First-principles data

Calculations on the coincidence interface of Al3Sc(111) with N-terminated WC-type TaN(0001) (near-coincidence 1:4 cell, rotated through 0°, TaN layer under -1.6% and -1.6% in-plane strain) with GGA-PBEsol (remark: not checked against measurements; an idealized interface) yield a W_sep for cleavage within the Al3Sc, interfacial Al3Sc layer left on the interface of 2.70 J/m^2.
With RPBE+D4, we obtain for the coincidence interface of Al3Sc(111) with two sheets of graphene (matched at 3:16 surface cells, rotated by 30°, graphene strained by 1.8% and 1.8%) (remark: not checked against measurements; an idealized interface) a W_sep for cleavage within the Al3Sc, interfacial Al3Sc layer left on the interface of 2.75 J/m^2.
With r²SCAN, we obtain for the coincidence interface of Al3Sc(111) with Ti(0001) (1:4 interface supercell, azimuthal rotation 0°, misfit strain of -1.6% and -1.6% taken up by Ti) (remark: not checked against measurements; an idealized interface) a W_sep for cleavage within the Al3Sc, interfacial Al3Sc layer left on the interface of 2.60 J/m^2.
Calculations on the coincidence interface of Al3Sc(111) with Ru(0001) (3:13 interface supercell, azimuthal rotation 16.1°, misfit strain of 2.7% and 2.7% taken up by Ru) with RPBE (remark: not checked against measurements; an idealized interface) yield a W_sep for cleavage within the Al3Sc, interfacial Al3Sc layer left on the interface of 2.12 J/m^2.